{"compound": "IGZO", "space_group": "R3m", "method": "PBE+U", "effective mass of electrons [m₀]": 0.20, "experiment": "InGaZnO4 (amorphous): electron mass 0.34 m_e"}